Ga₂STe [#10] by HSE06+D3 → average distance from S to its 3 nearest neighbors 2.367 Å
Ga₈S₃Te₅ [#6] by r2SCAN+D3(BJ) → average distance from S to its 3 nearest neighbors 2.386 Å